Computed values

Within harmonic transition-state theory on r2SCAN+rVV10//rev-vdW-DF2, the reaction Mo(CH3C(CH2)(CH3)N)((CH3)3CN)(N(CH3)2)2* → Mo((CH3)3CN)(N(CH3)2)2* + CH3C(CH2)(CH3)N* on Si-terminated Mo5Si3(110) (remark: the same calculation in rev-vdW-DF2 missed its lab check on barriers) is found to have a log10 of the forward rate constant in s⁻¹ (200 °C) of 3.4, a log10 of the forward rate constant in s⁻¹ (300 °C) of 5.5, a log10 of the forward rate constant in s⁻¹ (400 °C) of 7.0 and a log10 of the backward rate constant in s⁻¹ (300 °C, per site at unit coverages) of -6.2.
amorphous Zr41Si11N48 with one Zr atom replaced by Mg (site average) was studied in r²SCAN (remark: not checked against measurements; a learned potential made the glass), where its substitution energy (against bulk Mg and bulk Zr) equals 1.43 eV.
Within r²SCAN, Al-site B in the core of the 30° Al-core Shockley partial in aluminum arsenide [F-43m, cubic] (Burgers vector 1/6⟨112⟩, line along ⟨110⟩, glide plane (111), core structure: glide set, with its core atoms paired along the line, one defect per 16.1 Å of line) is found to have a distance from B to its nearest atom (in the bulk, charge 0) of 2.17 Å, a Löwdin charge of B (in the bulk, charge 0) of -0.33 e and a relaxation volume (in the bulk, charge 0) of -20.9 Å³.
Within RPBE on r2SCAN geometries, K on Ir's site in IrSi [Pnma] (remark: not checked against measurements) is found to have a solution energy (against bulk K and bulk Ir) of 5.47 eV.
Within DD-PBE0 on HSE06 geometries, a F_O-Ga_Al pair in α-alumina (charge 0, spin 1/2, about C1 symmetry, nucleus: O with 3 Al at 1.82 to 1.94 Å and 1 Ga at 1.93 Å, 1.93 Å from the atom with the most spin) (remark: this charge is never the stable one) is found to have an isotropic ¹⁷O hyperfine coupling a of -107 MHz, an axial ¹⁷O hyperfine coupling b (A∥ = a + 2b) of -13.4 MHz, a quadrupole coupling eQVzz/h of ¹⁷O of 2.52 MHz and a net spin on the atom (in its Voronoi cell) of 0.085 electrons.
Within r²SCAN, an O atom (bonded to 2 In and 2 Zn; to 2 In and 1 Zn without the defect; 2.71 Å from the defect) at interstitial H (charge -1; as H on metal; nearest metals In at 1.9 Å, Zn at 2.0 Å, In at 2.2 Å, In at 3.0 Å and In at 3.4 Å) in amorphous InZnO_x (In/Zn = 1/1) (remark: not checked against measurements; a learned potential made the glass; usually not the lowest form at this charge; includes a lasting rearrangement of the glass; without the cell's charged background, about 0.2 eV higher per unit of positive charge; with the core hole its sign may differ) is found to have an initial-state O 1s binding-energy shift (relative to its element's mean in the defect-free film) of -0.25 eV and an initial-state O 1s binding-energy shift (relative to the same atom without the defect) of 0.10 eV.
Within RPBE//rev-vdW-DF2, the reaction ScCp2Cl* → ScCp2* + Cl* on Al/Sc-terminated Al3Sc(111) precovered with 6.9 Cl per nm² (surface cell area 2.03 nm²) (remark: the barrier may be too high, as the path starts above the reactants' lowest state; any barrier to entering the layer is left out) is found to have an energy of the transition state relative to the gas-phase reactant of 2.02 eV.
Within r2SCAN molecular dynamics, the recoil ejection of F from the surface of fluorinated rutile GeO2(110), with 5.6 terminal F and 5.6 bridging F per nm² (outermost F atom with 1 F-Ge bond to the surface, 5.418 eV recoil along the outward surface normal, 1.07 nm² cell, 0 K, single trajectory) is found to have a greatest force pulling the F back of 4.20 eV/Å, a rise of the F at the greatest force of 0.44 Å, an angle of its flight from the normal (as the F comes clear) of 0 degrees, a kinetic energy of its lateral motion (as the F comes clear) of 0.00 eV, a kinetic energy of the slab (as the F comes clear) of 0.11 eV and a largest displacement in the slab (as the F comes clear) of 0.19 Å.
Within r2SCAN ΔSCF on HSE06 geometries, an O atom (bonded to 1 Si at 1.63 Å and 2 Zr at 2.20 to 2.26 Å; 4.5 Å from the defect's centre; 0.9 Å into the amorphous ZrO2 from the interface) at an O vacancy (charge 0; 3.1 Å into the amorphous SiO2 from the interface) in a stack of amorphous SiO2 capped with amorphous ZrO2 (remark: atoms' shifts narrowly missed their lab check; one small model of the interface) is found to have a core-level O 1s binding-energy shift (relative to the mean line inside the amorphous ZrO2 without the defect) of 0.82 eV.
Within r²SCAN, C_i in diniobium nitride [P-31m, trigonal] (another low-energy configuration, substitutional C on the N sublattice with the ejected N left off-lattice, C with 6 Nb and 1 N neighbors and 0.14 Å from the closest N site of the perfect crystal) (remark: not checked against measurements; the lowest interstitial has a host atom off its site, which may take a high barrier to reach) is found to have a relative energy (above r2SCAN's most stable site, which has C next to 6 Nb, host N displaced off the lattice sites; without zero-point energy) of 0.05 eV.
Within r2SCAN on r2SCAN+rVV10 geometries, γ-InSe (R3m) with Sn on 6.25% of the In sites (1.1×10²¹ cm⁻³) (bulk layered crystal, periodic array of neutral dopants, site beside 3 Se and 1 In (in its layer's upper half, along z), at the undoped r2SCAN+rVV10 lattice, site symmetry 3m, no spin-orbit coupling) (remark: not checked against measurements; another form is close in energy, and other methods may prefer it; its carriers are neither clearly free nor bound) is found to have a shift of the valence band edge on doping (aligned at the host's cores) of -0.052 eV, a spectral weight kept by the valence band edge of 98 % and a share of the valence band edge on Sn of 1.4 %.
The reaction O-H* + Si(OMe)4 → O-Si(OMe)3* + MeOH (first ligand exchange) on α-cristobalite SiO2(101) with a single-silanol surface concentration of 4.9 × 10¹⁴ cm⁻² (1.63 nm² supercell) was studied in r2SCAN+rVV10, where its length of the new Si-O bond in the product equals 1.61 Å and its length of the new H-O bond in the product equals 0.97 Å.
Within PBEsol on HSE06 geometries, an O dangling bond (backed by one Si) (charge -1; 5.5 Å into the amorphous SiO2 from the interface; nearest its centre are O at 0.0 Å, Si at 1.5 Å and O at 2.7 Å) in a stack of SiO2 on Si0.5Ge0.5(001) strained to Si (remark: atoms' shifts narrowly missed their lab check; one small model of the interface; the alloy is an ordered stand-in) is found to have an initial-state O 1s binding-energy shift caused by the defect (one atom 3.1 Å from the defect's centre, the lower in value of 2 sorts there) of -1.04 eV, an initial-state O 1s binding-energy shift caused by the defect (one atom 3.1 Å from the defect's centre, the higher in value of 2 sorts there) of -0.85 eV, an initial-state Si 2p binding-energy shift caused by the defect (one atom 3.4 Å from the defect's centre) of -1.03 eV, an initial-state Si 2p binding-energy shift caused by the defect (one atom 3.5 Å from the defect's centre) of -0.82 eV, an initial-state Si 2p binding-energy shift caused by the defect (one atom 3.6 Å from the defect's centre, the lower in value of 2 sorts there) of -0.97 eV and an initial-state Si 2p binding-energy shift caused by the defect (one atom 3.6 Å from the defect's centre, the higher in value of 2 sorts there) of -0.90 eV.
Ca-doped Sr4Ti3O10 (Ruddlesden-Popper phase, 1 Sr replaced per 2 formula units) (zero-stress equilibrium, P1 structure, high-symmetry RP parent axes a ≤ b) was studied in LDA (remark: not checked against measurements), where its lattice constant a equals 3.847 Å, its lattice constant b equals 3.854 Å, its lattice constant c equals 27.516 Å, its volume per formula unit equals 203.98 Å³, its mean bond angle at the anions that join octahedra equals 171.8 degrees and its largest deviation of a cell angle from 90° equals 0.2 degrees.
Within PBEsol, the band of the bend of SiH bonded to three Si (4 modes per cell) at the reacting site after the step Si-H* + Hf(NEt2)4 → Si-Hf(NEt2)3* + HNEt2 on H-passivated Si(100)-2×1 surface made up of H–Si–Si–H dimers (cell area 1.2 nm²) (remark: the product may have lower forms) is found to have a harmonic wavenumber (intensity-weighted mean) of 604 cm-1.
the surface reaction CH3NCHCCH2* → CH2CCHNCH2* + H* over θ-CuAl2(101) (Al/Cu termination) was studied in harmonic transition-state theory on r2SCAN+rVV10//rev-vdW-DF2 (remark: the same calculation in rev-vdW-DF2 missed its lab check on barriers), where its log10 of the forward rate constant in s⁻¹ (200 °C) equals -0.7, its log10 of the forward rate constant in s⁻¹ (300 °C) equals 1.6, its log10 of the forward rate constant in s⁻¹ (400 °C) equals 3.2 and its log10 of the backward rate constant in s⁻¹ (300 °C, per site at unit coverages) equals 7.7.
A C_O-Y_Zr pair in monoclinic zirconia (net charge +3, oxygen site of coordination number 3, defect symmetry C1) was studied in PBEsol at r2SCAN's lattice, where its mean distance from C to 2 O neighbours (for the defect's C) equals 1.316 Å.
Within HSE06, H at an O vacancy near the interface of SiO2 with Si-strained Si0.75Ge0.25(110) (in the amorphous SiO2, 0.3 Å away from interface 1) (remark: one site in one model; includes a wider rearrangement of the stack; not checked against measurements) is found to have a binding energy (positive if bound) relative to a free H atom (charge -1 before and after) of 3.29 eV.
Within r2SCAN+rVV10, Sn/Mo(110), single adatom at a close-packed step (remark: the slab's magnetism may be an artefact) is found to have a distance to the nearest Mo atom (at the step's foot) of 2.81 Å, a Bader charge (at the step's foot) of -0.25 e and a magnitude of its Hirshfeld spin moment (at the step's foot) of 0.00 μB.
Within r2SCAN+rVV10, the etch step CH2F2(g) → CH2F (on 1 Cu) + F (on 1 Cu), with the surface's Cu-Cu and Cu-Cu formed (CH2F2 breaking its C-F bond) on bare (111) surface of Cu2O (1.24 nm² surface cell) (remark: the saddle covers only a later part of the step; the surface is metastable, as it has a lower form; charges from the smooth valence density) is found to have a total Bader charge of the atoms that came from the gas (at the transition state) of -0.23 e.
the reaction Ni(dmap)2* → Ni(dmap)* + dmap* on Al/Ni-terminated NiAl(110) precovered with 1.8 dmap per nm² (1.64 nm² cell, dmap: 1-dimethylamino-2-propoxide) was studied in rev-vdW-DF2 (remark: this method missed its lab check on clean surfaces' barriers; the layer rearranges into a higher form than its reference, and a lower one may exist; the search may have missed a lower arrangement of the layer; DFT didn't follow the whole path), where its activation barrier from the adsorbed reactant equals 1.00 eV.
Within r²SCAN, Be on Ga's site next to F on O's site in β-Ga2O3 [C2/m] (charge 0, on the Ga site with 4 O at 1.84 to 1.87 Å and the O site with 3 Ga at 1.84 to 1.94 Å, atom: F with 2 Ga at 2.02 Å, 1 Be at 2.31 Å and 1 O at 2.59 Å, part of the defect) is found to have a Bader charge of F (ground state) of -0.80 e.
Cl_Se in antimonselite (antimony selenide) (Wyckoff position 4c, coordinated by 3 Sb at an average distance of 2.76 Å) was studied in DD-RSH-CAM (remark: a lower state may be missing; this method missed its lab check), where its transition level above valence band (+1/-1) equals 1.21 eV and its transition level below conduction band (+1/-1) equals 0.16 eV.
the gas-phase abstraction Cu(P(CH3)3)(acac) + O → Cu(P(CH2)(CH3)2)(acac) + OH (acac: acetylacetonate) was studied in transition-state theory with Eckart tunneling on PW6B95-D3(BJ)//ωB97X-D3(BJ) (remark: not checked against measurements; in ωB97M-V at 300 °C it's limited by collisions, so only an upper bound; overstated, as the saddle lies below the reactants; the pair may be trapped as a complex), where its log10 of the rate constant in cm³ molecule⁻¹ s⁻¹ (100 °C, high-pressure limit) equals -9.2, its log10 of the rate constant in cm³ molecule⁻¹ s⁻¹ (200 °C, high-pressure limit) equals -9.2, its log10 of the rate constant in cm³ molecule⁻¹ s⁻¹ (300 °C, high-pressure limit) equals -9.2 and its log10 of the rate constant in cm³ molecule⁻¹ s⁻¹ (400 °C, high-pressure limit) equals -9.1.